First-principles data

crystal, system, method, remark, result
interstitial oxygen in amorphous Ga₂O₃, "site hosting a peroxo group at defect charge 0, each O bound to two Ga (1.89, 2.02 Å for one and 1.88, 2.05 Å for the other), Fermi level at the bottom of the conduction band, with respect to 1/2 O₂", HSE, "a learned potential made the glass; not checked against measurements, and a related check on crystals missed; one site in one model", charged-state formation energy (q = 0) 1.54 eV; charged-state formation energy (q = -2) -1.89 eV
CH₃C(O)CHCHCHC on Rh(211), -, optB88-vdW//rev-vdW-DF2, the same calculation in rev-vdW-DF2 missed its lab check, "formation energy relative to CH₄(g), H₂O(g) and H₂(g) 4.51 eV"
NH₂ on NH/Ir(211) at a precoverage of 9.1 NH/nm², slab cell with a surface area of 1.09 nm², r2SCAN+rVV10//rev-vdW-DF2, "the same calculation in rev-vdW-DF2 missed its lab check on clean surfaces; the layer rearranges into a higher form than its reference, and a lower one may exist", "E_f (vs. NH₃(g), H₂(g)) -0.29 eV; shift in adsorption energy vs. the clean surface (positive if weaker) 1.14 eV"
Mo(N(CH3)2)2 adsorbed on Mo(110), -, r2SCAN+rVV10//rev-vdW-DF2, the same calculation in rev-vdW-DF2 missed its lab check, formation energy w.r.t. Mo(s) + CH₄(g) + NH₃(g) + H₂(g) 2.07 eV
interstitial O in amorphous InGaZnO4, "at a site where it rests at charge 0 as a peroxide ion, with O bonded to Ga at 1.99 Å, Zn at 2.06 Å, In at 2.30 Å, and O bonded to Zn at 1.99 Å, Zn at 2.20 Å, Fermi level at the conduction band minimum, against ½O2", HISS, "a learned potential made the glass; not checked against measurements, and a related check on crystals missed; a single hole may be bound too weakly; one site in one model", charged-state formation energy (q = -1) -0.27 eV
Al/Ir-terminated IrAl(110) with adsorbed CH₃C(CH)CH, -, rev-vdW-DF2, this method missed its lab check, "E_f (vs. CH₄(g), H₂(g)) 3.53 eV"
Ru(CO) adsorbed on Ru(10-15), -, RPBE//rev-vdW-DF2, the same calculation in rev-vdW-DF2 missed its lab check, formation energy w.r.t. Ru(s) + CH₄(g) + H₂O(g) + H₂(g) 1.39 eV
interstitial molecular O₂ in amorphous In-Ga-Zn-O with In:Ga:Zn of 2:3:1, "void-adjacent site where it sits as triplet O₂ in charge state 0, neither O bonded to a metal, E_F at the CBM, relative to O₂ gas", DD-PBE0, "a learned potential made the glass; not checked against measurements, and a related check on crystals missed; without dispersion; one site in one model", charged-state formation energy (q = 0) 1.29 eV; charged-state formation energy (q = -1) 0.25 eV; charged-state formation energy (q = -2) -0.84 eV
atomic O adsorbed on Mo/Si-terminated tetragonal MoSi2(110), -, rev-vdW-DF2, this method missed its lab check, "E_f (vs. H₂O(g), H₂(g)) -1.01 eV"
interstitial H near the Si(111)/SiO₂ interface, "0.1 Å into the amorphous SiO2 from interface 2, bonded to 2 Si at charge +1, bonded to 1 Si at charge -1, Fermi level at the VBM of Si, against H2 molecules", HISS, one site in one model; not checked against measurements, ΔH_f (q = +1) 0.35 eV; ΔH_f (q = 0) 1.48 eV; ΔH_f (q = -1) 2.66 eV
Ni(CH3NC(CH3)NCH2)(Me-amd) adsorbed on Ni/Si-terminated NiSi(111), "Me-amd: N,N'-dimethylacetamidinate", RPBE//rev-vdW-DF2, the same calculation in rev-vdW-DF2 missed its lab check, formation energy w.r.t. Ni(s) + CH₄(g) + NH₃(g) + H₂(g) 9.17 eV
AlH3I adsorbed on Cu(111), -, optB88-vdW//rev-vdW-DF2, "the same calculation in rev-vdW-DF2 missed its lab check; a bond is so stretched that an adsorbate may be little more than its pieces; some starts fell apart, so it may be short-lived", "energy of formation from Al(s), HI(g) and H₂(g) -2.05 eV"
CHCHC/β-Mo₂N(001) (mixed Mo/N termination), -, optB88-vdW//rev-vdW-DF2, the same calculation in rev-vdW-DF2 missed its lab check, "E_f (vs. CH₄(g), H₂(g)) 3.37 eV"
Al(N(CH3)2)3I adsorbed on Al-terminated Al3Ta(110), -, r2SCAN+rVV10//rev-vdW-DF2, the same calculation in rev-vdW-DF2 missed its lab check, "formation energy (reference states: Al(s), CH₄(g), NH₃(g), HI(g), H₂(g)) 1.36 eV"
CH₃N(C)CH₂C(CH₂)O on Ni(111), -, RPBE//rev-vdW-DF2, the same calculation in rev-vdW-DF2 missed its lab check, formation energy w.r.t. CH₄(g) + NH₃(g) + H₂O(g) + H₂(g) 7.59 eV
SiI3 adsorbed on Si-terminated ZrSi2(021) (axes c < a < b), -, RPBE//rev-vdW-DF2, "the same calculation in rev-vdW-DF2 missed its lab check; some starts fell apart, so it may be short-lived", "formation energy relative to HI(g), SiH₄(g) and H₂(g) -2.02 eV"
AlH(N(CH₃)₃) on the Al/Rh termination of RhAl(110), -, rev-vdW-DF2, this method missed its lab check, formation energy w.r.t. Al(s) + CH₄(g) + NH₃(g) + H₂(g) 0.28 eV
interstitial molecular H₂ in amorphous In-Ga-Zn-O with In:Ga:Zn of 1:3:2, "average over void-adjacent sites, E_F = E_C, referenced to gas-phase H₂", DD-PBE0, a learned potential made the glass; not checked against measurements, formation energy of molecular H₂ (q = 0) 0.22 eV
nitrogen substituting for oxygen in amorphous indium gallium zinc oxide (In:Ga:Zn = 4:2:3), "O site originally coordinated by Zn (1.90 Å) and two In (2.05, 2.19 Å), E_F at the CBM, referenced to ½N₂ and ½O₂", HISS, "a learned potential made the glass; not checked against measurements, and a related check on crystals missed; one site in one model; may include the glass's own relaxation", charged-state formation energy (q = +1) 5.71 eV; charged-state formation energy (q = -1) 3.71 eV
Ru(PF₃)₂(ads) on RuAl(100) with Al termination, -, RPBE//rev-vdW-DF2, the same calculation in rev-vdW-DF2 missed its lab check, formation energy w.r.t. Ru(s) + HF(g) + PH₃(g) + H₂(g) -4.09 eV
CH2C(CH2)NH adsorbed on Ni-terminated δ-Ni2Si(100) (axes b < a < c), -, optB88-vdW//rev-vdW-DF2, the same calculation in rev-vdW-DF2 missed its lab check, "formation energy relative to CH₄(g), NH₃(g) and H₂(g) 2.66 eV"
O-vacancy defect near the Al₂O₃–4H-SiC(0001) interface, "3.4 Å into the amorphous Al2O3 from interface 1, the Si face, (0001), of 4H-SiC against Al2O3, at a site bonded to 3 Al, Fermi level at the VBM of 4H-SiC, against O2 molecules", r²SCAN, one site in one model; includes a wider rearrangement of the stack; not converged with the cell's size; a lower structure may be missing; not checked against measurements, ΔH_f (q = +2) 3.64 eV
Hf/N-terminated HfN(100) with adsorbed Hf(HCl)(NH₂)Cl₃, -, rev-vdW-DF2, "this method missed its lab check; the program warned about an electronic state; some starts fell apart, so it may be short-lived", formation energy w.r.t. Hf(s) + HCl(g) + NH₃(g) + H₂(g) -9.54 eV
interstitial O in amorphous In-Zn oxide (In:Zn = 1:1), "at a site where it rests at charge 0 as a peroxide ion, with O bonded to In at 2.19 Å, In at 2.23 Å, In at 2.30 Å, and O bonded to Zn at 1.99 Å, In at 2.27 Å, Fermi level at the conduction band minimum, against ½O2", HISS, "a learned potential made the glass; not checked against measurements, and a related check on crystals missed; one site in one model; includes a lasting rearrangement of the glass", charged-state formation energy (q = -2) -1.51 eV
Ti(C2H4)Cl3 adsorbed on Al-terminated Al3Ti(110), -, RPBE//rev-vdW-DF2, the same calculation in rev-vdW-DF2 missed its lab check, formation energy w.r.t. Ti(s) + CH₄(g) + HCl(g) + H₂(g) -2.20 eV
ring-C6 adsorbed on Si-terminated MnP-type RhSi(011) (axes b < a < c), ring-C6: a ring of bare carbon atoms, r2SCAN+rVV10//rev-vdW-DF2, the same calculation in rev-vdW-DF2 missed its lab check, "E_f (vs. CH₄(g), H₂(g)) 14.16 eV"
O vacancy occupied by a single H atom in amorphous In-Sn-Zn-O (In:Sn:Zn = 3:1:2), "mean across sites, E_F at CBM, reservoirs ½O₂ and ½H₂", r²SCAN, "a learned potential made the glass; not checked against measurements; some of its traps are shallow in r2SCAN, and may ionise in a larger cell", charged-state formation energy (q = -1) 4.98 eV
an O vacancy near the interface of SiO2 on 4H-SiC(11-20), "3.9 Å into the amorphous SiO2 from interface 1, at a site bonded to 2 Si, Fermi level at the VBM of 4H-SiC, against O2 molecules", HSE, one site in one model; not converged with the cell's size; not checked against measurements, ΔH_f (q = +2) 6.31 eV
N₂ interstitial in amorphous In-Ga oxide with a cation ratio of In:Ga = 1:2, "E_F = E_CBM, with respect to N₂(g), site bordering a void, geometry at charge 0: N₂ molecule, both N atoms without metal bonds", DD-PBE0, a learned potential made the glass; not checked against measurements; without dispersion; one site in one model, charged-state formation energy (q = 0) 2.45 eV
single Ta vacancy in amorphous Ta₃₆Si₁₄N₅₀, site-averaged, r²SCAN, not checked against measurements; a learned potential made the glass; only 1 site gave a value; sites were chosen for an easy hop of the host's atom, energy of formation with respect to bulk Ta 2.25 eV
cyclo[CH(SiI)CHCHCHCH]* on Si-terminated NbSi₂(101̄2), -, RPBE//rev-vdW-DF2, the same calculation in rev-vdW-DF2 missed its lab check, formation energy w.r.t. HI(g) + SiH₄(g) + CH₄(g) + H₂(g) 5.87 eV
nitrogen substituting for oxygen in amorphous indium gallium zinc oxide (In:Ga:Zn = 10:1:1), "oxygen position formerly bound to four indium atoms at 2.11, 2.18, 2.20 and 2.44 Å, Fermi level at the bottom of the conduction band, relative to half a molecule each of N₂ and O₂", DD-PBE0, "a learned potential made the glass; not checked against measurements, and a related check on crystals missed; a single hole may be bound too weakly; one site in one model", charged-state formation energy (q = 0) 4.66 eV